[r²SCAN] monoclinic Ir2Ni (Cm): mean Bader charge on nickel atoms = 0.33 e, mean Bader charge on iridium atoms = -0.17 e